the aqueous species Hf(C<sub>2</sub>H<sub>3</sub>O<sub>2</sub>)(OH)<sub>2</sub>(H<sub>2</sub>O)<sub>4</sub>⁺ (distorted dodecahedral, singlet, ligand bound by 2 carboxyl O; ligand, in any protonation state: acetate) was studied in B3LYP-D4/C-PCM with no outer waters, where its shortest bond length from Hf to the ligand's carboxyl O equals 2.278 Å, its longest bond length from Hf to the ligand's carboxyl O equals 2.331 Å, its shortest bond length from Hf to hydroxide equals 2.018 Å, its longest bond length from Hf to hydroxide equals 2.023 Å, its shortest bond length from Hf to water equals 2.309 Å and its longest bond length from Hf to water equals 2.369 Å.